Simulation summary

1. Σ11 (332)[1-10] symmetric tilt grain boundary in bcc Mo: r2SCAN minimum Mo–Mo separation 2.53 Å
2. (30-31) twin–matrix interface in MoP (structure type WC): r2SCAN minimum Mo–Mo separation 2.95 Å, nearest-neighbour Mo–P spacing (minimum) 2.38 Å, minimum P–P separation 2.12 Å